Computed values

## second transition state in the aqueous cleavage of the Si-O bond of Si(OSiH3)2(OH)-OH (a cluster model of SiO2) by HO2⁻ (keeping its O-O bond), 3 further explicit waters, etchant at 1 mol/L, associative path; at this point: H transfer
B3LYP-D4/C-PCM results
interatomic distance r(Si-O) for the bond to the departing group: 1.940 angstrom
absolute value of the imaginary frequency: 263 1/cm

## first transition state in the aqueous cleavage of the Si-O bond of SiF3-OTi(OH)3 (a cluster model of a silicate of Ti) by H3PO4, 3 further explicit waters, etchant at 1 mol/L, associative path; at this point: Si-O forms
B3LYP-D4/C-PCM results
interatomic distance r(Si-O) for the bond to the departing group: 1.595 angstrom
absolute value of the imaginary frequency: 179 1/cm
forming Si–O bond distance: 2.241 angstrom
entering group–reaction centre–leaving group angle: 86 °

## fourth transition state in the aqueous cleavage of the Si-O bond of Si(OSiH₃)F₂-OSiH₃ (a cluster model of SiO₂) by F⁻, 4 further explicit waters, etchant at 1 mol/L, associative path; at this point: Si-O breaks
B3LYP-D4/C-PCM results
interatomic distance r(Si-O) for the bond to the departing group: 2.486 angstrom
absolute value of the imaginary frequency: 48 1/cm

## third transition state of the Si-O cleavage reaction in the aqueous etching of SiO₂ by H₃PO₄ (modeled with the Si(OSiH₃)F₂-OSiH₃ cluster), 2 further explicit waters, etchant at 1 mol/L, associative path; at this point: Si-O breaks
B3LYP-D4/C-PCM results
interatomic distance r(Si-O) for the bond to the departing group: 2.338 angstrom
absolute value of the imaginary frequency: 147 1/cm

## second TS of hydrolytic Si–O bond scission by H2O in aqueous Si(OSiH₃)F₂-OSiH₃ (a molecular model of SiO₂), 6 further explicit waters, in pure water, associative path; at this point: 2 H transfers
B3LYP-D4/C-PCM results
interatomic distance r(Si-O) for the bond to the departing group: 1.651 angstrom
absolute value of the imaginary frequency: 453 1/cm

## the third transition state in the aqueous cleavage of the Si-O bond of SiF3-OSiH3 (a cluster model of SiO2) by F⁻, 2 further explicit waters, etchant at 1 mol/L, associative path; at this point: 2 H transfers
B3LYP-D4/C-PCM results
interatomic distance r(Si-O) for the bond to the departing group: 1.850 angstrom
absolute value of the imaginary frequency: 547 1/cm

## second transition state in the aqueous cleavage of the Si-O bond of SiH(CH3)2-OSiH3 (a cluster model of a silylated oxide or low-k film) by HF, 3 further explicit waters, etchant at 1 mol/L, associative path; at this point: Si-O breaks and 2 H transfers
B3LYP-D4/C-PCM results
interatomic distance r(Si-O) for the bond to the departing group: 2.087 angstrom
absolute value of the imaginary frequency: 282 1/cm

## transition state 4 for HF₂⁻-mediated Si-O bond scission in Si(OSiH₃)F₂-OSiH₃, a cluster model of SiO₂, in aqueous solution, 2 further explicit waters, etchant at 1 mol/L, associative path; at this point: Si-O breaks
B3LYP-D4/C-PCM results
interatomic distance r(Si-O) for the bond to the departing group: 2.908 angstrom
absolute value of the imaginary frequency: 68 1/cm

## first transition state in the aqueous cleavage of the Si-O bond of SiH(CH3)2-OSiH3 (a cluster model of a silylated oxide or low-k film) by OH⁻, 3 further explicit waters, etchant at 1 mol/L, associative path; at this point: Si-O forms
B3LYP-D4/C-PCM results
interatomic distance r(Si-O) for the bond to the departing group: 1.715 angstrom
absolute value of the imaginary frequency: 85 1/cm
forming Si–O bond distance: 2.611 angstrom
entering group–reaction centre–leaving group angle: 171 °

## second intermediate in the aqueous cleavage of the Si-O bond of SiF3-OSn(OH)3 (a cluster model of a silicate of Sn) by water (helped by H3PO4), 3 further explicit waters, etchant at 1 mol/L, associative path; at this point: adduct
B3LYP-D4/C-PCM results
interatomic distance r(Si-O) for the bond to the departing group: 1.628 angstrom

## the second intermediate in the aqueous cleavage of the Si-O bond of Si(CH2OH)(OH)2-OSiH3 (a cluster model of a low-k film or a silane's monolayer) by HF with H3O⁺, 3 further explicit waters, etchant at 1 mol/L, its parts already together, associative path; at this point: adduct
B3LYP-D4/C-PCM results
interatomic distance r(Si-O) for the bond to the departing group: 2.018 angstrom
silicon–fluorine distance in the new bond: 1.685 angstrom
angle of the new bond relative to the bond to the leaving group: 178 °

## third transition state in the aqueous cleavage of the Si-O bond of Si(OH)3-OH by water, 6 further explicit waters, in pure water, associative path; at this point: Si-O breaks
B3LYP-D4/C-PCM results
interatomic distance r(Si-O) for the bond to the departing group: 2.175 angstrom
absolute value of the imaginary frequency: 97 1/cm

## the third transition state in the aqueous cleavage of the Si-O bond of Si(OSiH3)F2-OSiH3 (a cluster model of SiO2) by acid hydrolysis with H3O⁺, 6 further explicit waters, etchant at 1 mol/L, associative path; at this point: H transfer
B3LYP-D4/C-PCM results
interatomic distance r(Si-O) for the bond to the departing group: 1.833 angstrom
absolute value of the imaginary frequency: 424 1/cm